DFT results

- gaseous CuCl(NH2), name: amidochlorocopper: B2GP-PLYP-D3(BJ)//ωB97X-D3(BJ) (remark: not checked against measurements; an electronic state is unsure; lacks the spin-orbit correction) vertical ionization energy 9.92 eV
- gaseous RuS2, name: ruthenium disulfide: r2SCAN-D4//ωB97X-D3(BJ) (remark: not checked against measurements; the double hybrid and the other functionals disagree; a ground state's spin is unsure) vertical ionization energy 8.55 eV
- gaseous AlMe2(iBu), name: isobutyldimethylaluminium: ωB97M-V//ωB97X-D3(BJ) vertical ionization energy 9.12 eV, adiabatic ionization energy 8.20 eV
- gaseous Ge(vinyl)4, name: tetravinylgermane: B2GP-PLYP-D3(BJ)//ωB97X-D3(BJ) (remark: not checked against measurements) vertical ionization energy 9.47 eV, adiabatic ionization energy (the cation is rearranged) 8.01 eV
- gaseous Nb(OEt), name: ethoxoniobium: r2SCAN-D4//ωB97X-D3(BJ) (remark: not checked against measurements) vertical ionization energy 6.56 eV, adiabatic ionization energy 6.09 eV, vertical electron affinity 0.44 eV, adiabatic electron affinity 0.47 eV, anion vertical detachment energy 0.49 eV
- gaseous FeCp(SiH3)(CO), name: carbonyl(cyclopentadienyl)(silyl)iron: PBE0-D3(BJ)//ωB97X-D3(BJ) (remark: not checked against measurements) vertical ionization energy 7.71 eV, vertical electron affinity 1.15 eV, adiabatic electron affinity 1.51 eV, anion vertical detachment energy 1.68 eV
- gaseous Ru(NMe2), name: (dimethylamido)ruthenium: ωB97M-V//ωB97X-D3(BJ) (remark: not checked against measurements; not a one-electron transition, so may not be a spectrum's first strong band) vertical ionization energy 6.80 eV
- gaseous SiHMe2Cl, name: chlorodimethylsilane: r2SCAN-D4//ωB97X-D3(BJ) (remark: not checked against measurements) vertical ionization energy 10.34 eV, adiabatic ionization energy 9.82 eV
- gaseous HfF(OH)2, name: fluorodihydroxohafnium: B2GP-PLYP-D3(BJ)//ωB97X-D3(BJ) (remark: not checked against measurements) vertical ionization energy 7.17 eV, adiabatic ionization energy 6.91 eV, vertical electron affinity 0.59 eV, adiabatic electron affinity 0.69 eV, anion vertical detachment energy 1.19 eV
- gaseous Se(OH)(OEt), name: ethoxo(hydroxo)selenium: ωB97M-V//ωB97X-D3(BJ) (remark: not checked against measurements) vertical ionization energy 8.81 eV, adiabatic ionization energy 8.32 eV, adiabatic electron affinity 0.71 eV
- gaseous TaCl2Br3, name: tribromodichlorotantalum: PBE0-D3(BJ)//ωB97X-D3(BJ) (remark: not checked against measurements) vertical ionization energy 10.00 eV, adiabatic ionization energy (the cation is rearranged) 9.28 eV, vertical electron affinity 2.42 eV, adiabatic electron affinity 2.62 eV, anion vertical detachment energy 2.83 eV
- gaseous TiF4(SMe2), name: (dimethyl sulfide)tetrafluorotitanium: PBE0-D3(BJ)//ωB97X-D3(BJ) (remark: not checked against measurements) vertical ionization energy 9.92 eV, adiabatic ionization energy (the cation is in loosely held pieces) 8.75 eV, vertical electron affinity 0.47 eV, adiabatic electron affinity 1.26 eV, anion vertical detachment energy 2.10 eV
- gaseous SiCl4(NHMe2), name: tetrachloro(dimethylamine)silicon: ωB97M-V//ωB97X-D3(BJ) (remark: not checked against measurements) vertical ionization energy 10.31 eV, adiabatic ionization energy (the cation is in loosely held pieces) 8.02 eV, adiabatic electron affinity 0.74 eV, anion vertical detachment energy 2.19 eV
- gaseous SiH3(OPh), name: (phenoxy)silane: r2SCAN-D4//ωB97X-D3(BJ) (remark: not checked against measurements) vertical ionization energy 8.43 eV, adiabatic ionization energy 8.11 eV
- gaseous MgBr(OH), name: bromo(hydroxo)magnesium: r2SCAN-D4//ωB97X-D3(BJ) (remark: not checked against measurements) vertical ionization energy 9.96 eV, adiabatic ionization energy 10.05 eV, vertical electron affinity 0.32 eV, adiabatic electron affinity 0.84 eV, anion vertical detachment energy 1.67 eV
- gaseous CF3COOH, name: trifluoroacetic acid: B2GP-PLYP-D3(BJ)//ωB97X-D3(BJ) vertical ionization energy 12.07 eV, adiabatic ionization energy 11.55 eV